Calculated properties

## gaseous Zr(NH2)(NMe2), name: amido(dimethylamido)zirconium
ωB97M-V//ωB97X-D3(BJ) results
remark: a ground state's spin is unsure; spin-contaminated; not a one-electron transition, so may not be a spectrum's first strong band
Zr 5s character of the vertically ionized orbital: 48 %
Zr 4d character of the vertically ionized orbital: 44 %
contribution from outside the free atoms' occupied shells to the orbital emptied by vertical ionisation: 6 %
root-mean-square (RMS) radius of the orbital from which the electron is removed in vertical ionization: 1.8 Å